{"formula": "Ti2AuGa2", "sg": "P4/mbm", "case": "197Au Mössbauer spectrum", "xc": "r²SCAN", "Au quadrupole splitting [mm/s]": -0.18, "EFG Vzz (Au) [×10²¹ V/m²]": -1.67, "(Vxx − Vyy)/Vzz at the Au site": 0.00}
{"formula": "orthorhombic La-Pt-Cu-In compound LaPtCuIn5", "sg": "#44", "xc": "r²SCAN", "EFG Vzz (Pt) [×10²¹ V/m²]": 2.60, "(Vxx − Vyy)/Vzz at the Pt site": 0.82}
{"formula": "tetragonal Sr3BN3", "sg": "#123", "case": "S_N, Wyckoff position 1c at (0.5, 0.5, 0), growth conditions giving the defect its lowest formation energy", "xc": "r²SCAN with HSE06 band edges", "remark": "further charges may be stable", "E_form at the VBM (q = +1) [eV]": 0.05}
{"formula": "Y2IrCuGa4", "sg": "Amm2", "xc": "r²SCAN", "EFG Vzz (Ir) [×10²¹ V/m²]": 12.5, "(Vxx − Vyy)/Vzz at the Ir site": 0.32, "magnitude of the Ir quadrupole coupling constant [MHz]": 247, "highest nuclear quadrupole resonance frequency of iridium [MHz]": 126}
{"formula": "kieserite-type MgSeO4·H2O", "sg": "C2/c", "case": "at 300 K", "xc": "r²SCAN", "median group speed of heat-carrying modes in the direction of poorest heat conduction [km/s]": 1.7, "median lifetime of heat-carrying phonons along the direction of lowest thermal conductivity [ps]": 7.8}
{"formula": "orthorhombic Ba-Sr-Zn compound Ba2SrZn2", "sg": "#65", "xc": "r²SCAN", "plasma energy ħω_p [eV]": 2.27, "√⟨v_F²⟩ [×10⁵ m/s]": 3.54, "ρ·λ [×10⁻¹⁶ Ω m²]": 38.0, "minimum plasma energy ħω_p [eV]": 1.54, "maximum plasma frequency [eV]": 3.18, "ρλ product along the best axis [×10⁻¹⁶ Ω m²]": 22.0}
{"formula": "monoclinic Mg-Pt-Ga compound Mg2Pt2Ga", "sg": "#15", "xc": "r²SCAN", "EFG Vzz (Pt) [×10²¹ V/m²]": -36.3, "(Vxx − Vyy)/Vzz at the Pt site": 0.50}
{"formula": "trigonal CsTa3O6(SeO3)2", "sg": "#164", "case": "W_Ta, 2d site at (1/3, 2/3, 0.3), at the chemical potential limit minimizing the defect formation energy", "xc": "r²SCAN with HSE06 band edges", "E_form at the VBM (q = +1) [eV]": -2.58, "E_form at the VBM (q = 0) [eV]": 0.80, "E_form at the VBM (q = -1) [eV]": 4.75, "E_form at the VBM (q = -2) [eV]": 7.76}
{"formula": "amorphous Fe–Hf–B (64 at.% Fe, 19 at.% Hf and 17 at.% B)", "xc": "r²SCAN", "remark": "a learned potential made the glass; the density missed its lab check", "mean coordination by solid-angle shells": 12.025, "mean bond length by solid-angle shells [Å]": 2.596}
{"formula": "monoclinic Hg2TcBr8 (mercury technetium bromide)", "sg": "#12", "xc": "r²SCAN+rVV10", "net magnetization [μB per atom]": 0.00}
{"formula": "orthorhombic Sc-Hf-Zr compound Sc3HfZr4", "sg": "#25", "xc": "r²SCAN", "formation energy relative to the convex hull [meV/atom]": 75}
{"formula": "orthorhombic Sr-Pt-Zn compound SrPt2Zn5", "sg": "#71", "xc": "r²SCAN", "EFG Vzz (Pt) [×10²¹ V/m²]": 8.70, "(Vxx − Vyy)/Vzz at the Pt site": 0.87}
{"formula": "orthorhombic Ag-Au-Al compound AgAu5Al2", "sg": "#71", "xc": "r²SCAN", "(Vxx − Vyy)/Vzz at the Ag site": 0.07}
{"formula": "tungstenite (tungsten disulfide)", "sg": "#194", "case": "P_W, defect formation energy minimized over growth conditions", "xc": "r²SCAN+rVV10 with HSE06 band edges", "remark": "further charges may be stable", "E_form at the VBM (q = 0) [eV]": 3.27, "E_form at the VBM (q = -1) [eV]": 3.62, "E_form at the VBM (q = -2) [eV]": 5.20, "E_form at the VBM (q = -3) [eV]": 7.29}
{"formula": "orthorhombic zinc diselenite", "sg": "#60", "case": "CB electrons", "xc": "HSE06 with spin–orbit coupling", "thermopower at 300 K for a doping level of 1e+21 cm⁻³ [μV K⁻¹]": -35}
{"formula": "wolframite-type InVO4", "sg": "P2/c", "case": "Mg on In's site, in the growth that favours it most", "xc": "r²SCAN with HSE06 band edges", "formation energy with the Fermi level at midgap [eV]": 1.18}
{"formula": "tetragonal TiFe2B2 (titanium iron boride)", "sg": "#139", "xc": "r²SCAN with spin–orbit coupling", "magnetic anisotropy constant K [MJ/m³]": 0.63, "MCA energy [meV per magnetic atom]": 0.096, "magnetocrystalline anisotropy field μ₀H_A [T]": 1.7, "magnetic hardness parameter": 0.96, "BH_max limit [kJ/m³]": 174}
{"formula": "orthorhombic Mo-Co-Ir compound MoCo2Ir", "sg": "#63", "xc": "r²SCAN with spin–orbit coupling", "m_orb(Mo) for M ∥ c [μ_B]": 0.007, "Mo orbital moment for magnetization along the b axis [μ_B]": -0.005, "Ir orbital moment for magnetization along the b axis [μ_B]": 0.010}
{"formula": "Ti3Mn4Ga", "sg": "P4/mmm", "xc": "r²SCAN with spin–orbit coupling", "magnetic anisotropy constant K [MJ/m³]": -0.49, "MCA energy [meV per magnetic atom]": -0.089}
{"formula": "tetragonal LaAuSb2 (lanthanum gold antimonide)", "sg": "#129", "xc": "AM05", "K0 [GPa]": 73}
{"formula": "orthorhombic VRuAs (vanadium ruthenium arsenide)", "sg": "#62", "xc": "r²SCAN", "Néel transition temperature [K]": 351, "molecular-field ordering temperature [K]": 593}
{"formula": "orthorhombic Ti-Au-Zn compound Ti2AuZn3", "sg": "#69", "xc": "r²SCAN", "EFG Vzz (Au) [×10²¹ V/m²]": 23.5, "(Vxx − Vyy)/Vzz at the Au site": 0.03, "magnitude of the Au quadrupole coupling constant [MHz]": 311, "highest nuclear quadrupole resonance frequency of gold [MHz]": 156}
{"formula": "zinc-blende magnesium sulfide", "xc": "r²SCAN", "remark": "signs depend on the cell's orientation", "electronic EO coefficient r41^el [pm/V]": -0.41}
{"formula": "2D heterostructure zirconium nitride bromide/bismuth telluride", "xc": "r²SCAN+rVV10 with HSE06 band edges", "CBO (ZrNBr − Bi2Te3) [eV]": 0.691}
{"formula": "orthorhombic Mg-Au-Ga compound Mg3Au2Ga", "sg": "#71", "xc": "r²SCAN", "EFG Vzz (Au) [×10²¹ V/m²]": -4.13, "(Vxx − Vyy)/Vzz at the Au site": 0.54, "magnitude of the Au quadrupole coupling constant [MHz]": 54.7, "highest nuclear quadrupole resonance frequency of gold [MHz]": 28.6}
{"formula": "tungsten trioxide (001) [P4/nmm] on a NiSi3P4(100) [I-42m] substrate", "xc": "r²SCAN+rVV10", "interfacial work of separation [J m⁻²]": 0.58}
{"formula": "orthorhombic Ca-Rh-In compound CaRhIn4", "sg": "#51", "xc": "HSE06 with spin–orbit coupling", "undoped thermopower at 600 K with ∇T along a [μV K⁻¹]": 1, "undoped thermopower at 900 K with ∇T along a [μV K⁻¹]": 2, "Seebeck coefficient along b at zero doping and T = 600 K [μV K⁻¹]": 4, "Seebeck coefficient along b at zero doping and T = 900 K [μV K⁻¹]": 6}
{"formula": "orthorhombic CaZrO3", "sg": "Pnma", "case": "holes", "xc": "HSE06 with spin–orbit coupling", "max. power factor/τ (T = 300 K) [×10¹⁰ W/(m K² s)]": 18, "max. power factor/τ (T = 600 K) [×10¹⁰ W/(m K² s)]": 36}
{"formula": "MnIn4SnS8", "sg": "R3m", "xc": "r²SCAN with spin–orbit coupling", "m_orb(Mn) for M ∥ c [μ_B]": 0.005, "m_orb(Sn) for M ∥ c [μ_B]": -0.004, "orbital magnetic moment of manganese with spins along the a axis [μ_B]": 0.005}
{"formula": "orthorhombic Mn-Zn-Al compound Mn2Zn6Al", "sg": "#69", "xc": "r²SCAN with spin–orbit coupling", "magnetic anisotropy constant K [MJ/m³]": 0.0092, "MCA energy [meV per magnetic atom]": 0.0036}
{"formula": "trigonal GST-147", "case": "hole carriers", "xc": "HSE06 with spin–orbit coupling", "max. power factor/τ (T = 300 K) [×10¹⁰ W/(m K² s)]": 16, "max. power factor/τ (T = 600 K) [×10¹⁰ W/(m K² s)]": 30, "max. power factor/τ (T = 900 K) [×10¹⁰ W/(m K² s)]": 40}
{"formula": "tetragonal RaCo2N2 (radium cobalt nitride)", "sg": "#140", "xc": "r²SCAN with spin–orbit coupling", "Co orbital moment for magnetization along the b axis [μ_B]": 0.039, "m_orb(Co) for M ∥ c [μ_B]": 0.028}